We ran DFT (r2SCAN) on GdNa3F7 [P1, no. 1] and found that its E_VBM − E_VBM(opposite spin) is 0.39 eV.